WC predicts that Fe4Co3PtNi2 (P4mm, #99) has a net moment of 1.80 μB per atom.